{"formula": "Bi/AlP(001) interface", "xc": "r2SCAN", "areal energy density of the interface [J m-2]": 0.99}
{"formula": "Si₃N₄(101̄0) [P31c]/LaCuOS(102) [P4/nmm] junction", "xc": "r²SCAN+rVV10 with HSE06 band edges", "valence band offset of Si₃N₄ with respect to LaCuOS [eV]": -1.75, "conduction band offset of Si₃N₄ with respect to LaCuOS [eV]": 1.53}
{"formula": "LaBi(100) [Fm3̄m]/CsCuO(010) [Cmcm] Schottky contact", "xc": "r²SCAN+rVV10 with HSE06 band edges", "remark": "this method failed a lab check: a barrier's change between two metals on one substrate", "electron barrier height [eV]": 0.09, "hole barrier height [eV]": 2.10}
{"formula": "TaV₂/6H-SiC(0001̄) interface", "xc": "r2SCAN", "areal energy density of the interface [J m-2]": 0.08}
{"formula": "4H-SiC with an amorphous In₀.₈La₀.₂O₁.₅ overlayer", "xc": "dielectric-dependent PBE0", "remark": "a learned potential made the glass", "computed band gap of the dielectric [eV]": 3.179}
{"formula": "4H-SiC with an amorphous B₀.₇Si₀.₃O₁.₆₅ overlayer", "xc": "r²SCAN with hybrid band edges", "remark": "a learned potential made the glass", "valence band discontinuity (hole barrier) [eV]": 3.426}
{"formula": "monolayer MoSi2N4 on Pb(111)", "xc": "r²SCAN+rVV10", "unrelaxed work of separation W_sep [J m-2]": 0.318, "interlayer spacing at the contact [Å]": 3.56, "contact work function [eV]": 3.791, "E_vac(with sheet) − E_vac(without sheet) [eV]": -0.171}
{"formula": "Si with an amorphous HfₓGe₁₋ₓO₂ (x = 0.8) overlayer", "xc": "dielectric-dependent PBE0", "remark": "a learned potential made the glass; this method failed its lab check", "computed band gap of the dielectric [eV]": 6.070}